Computed values

Within r2SCAN on r2SCAN+rVV10 geometries, a surface Mo atom (bonded to 10 Mo, and to O and Mo of the adsorbate; level with the adsorbate-free surface's top heavy atom) beside reacted MoOCl4 (split into ClMoO (on Mo) and 3 × Cl (on Mo)) on bare Mo(110) surface (θ = 0.89 nm⁻²) (remark: other products may be lower) is found to have an atoms-in-molecules (AIM) charge on Mo in the ground state of 0.25 e and a q_Bader(Mo) with the core hole (hole charge included) of -0.22 e.